DFT results

Formula	Case	Functional	Remark	Result
a shorted capacitor of polar (Pca21) Hf0.5Zr0.5O2 (001) between Mo(110) electrodes	8 cation planes thick, ordered alloy, bcc Mo strained to fit the film, abrupt single-domain model, polarization counted from cubic fluorite, with 1/2 F added for each outermost cation at its top interface	PBEsol on r²SCAN+rVV10 geometries	not checked against measurements	difference in average electron barrier height of the two interfaces (polarization up minus down) 0.22 eV; Eup − E_down per unit area -0.13 J m-2
isolated He⁰–Sr⁰ atom pair	pair energy minus the sum of the isolated-atom energies, lowest state found	scalar-relativistic ωB97M-V	not checked against measurements	pair interaction energy at an interatomic distance of 0.07 Å 9116.6 eV; pair interaction energy at an interatomic distance of 0.1 Å 5342.4 eV; pair interaction energy at an interatomic distance of 0.125 Å 3714.3 eV; pair interaction energy at an interatomic distance of 0.15 Å 2695.9 eV; pair interaction energy at an interatomic distance of 0.2 Å 1556.6 eV; pair interaction energy at an interatomic distance of 0.25 Å 992.9 eV
amorphous SiO₂ with 4.1 × 10¹⁴ F atoms/cm²	etch step (*O)2SiF2 + COF2(g) → (*O)SiF3 + *OCOF (COF2 breaking the Si-O back bond), attack on the 1.61 Å bond of the Si with pre-reaction bonds to F (1.56, 1.58 Å) and O (1.60, 1.61 Å), in a cell of 1.45 nm²	transition-state theory on HSE06-D3(BJ)//r²SCAN+rVV10 with a ωB97M-V cluster correction	r2SCAN+rVV10 missed its lab check on barriers; one patch of a glass that a learned potential made; one site of one small amorphous model; the surface is metastable, as it has a lower form	log₁₀ of the barrier-crossing rate (s⁻¹ per free site) from the gas phase at 25 °C and 1 Torr -27.3; log₁₀ of the barrier-crossing rate (s⁻¹ per free site) from the gas phase at 250 °C and 1 Torr -15.3; log₁₀ of the barrier-crossing rate (s⁻¹ per free site) from the gas phase at 600 °C and 1 Torr -8.7; log10 of the rate constant in s⁻¹ for passage from the adsorbed state through the TS at 25 °C -21.2; log10 of the rate constant in s⁻¹ for passage from the adsorbed state through the TS at 250 °C -7.5; log10 of the rate constant in s⁻¹ for passage from the adsorbed state through the TS at 600 °C -0.2
missing O atom near the interface of amorphous Al₂O₃ with amorphous InGaZn₄O₇	6.4 Å into the amorphous InGaZn4O7 from interface 1, total charge 0, reaction: the O vacancy + H2 → 2 H on its cations	r²SCAN+rVV10	one path at one site in one model; not checked against measurements	energy of the initial state with respect to the neutral site plus free H₂ 0.21 eV; TS energy referenced to the separated reactants, neutral site and gas-phase H₂ 1.14 eV; EFS relative to neutral site + H₂(g) -0.06 eV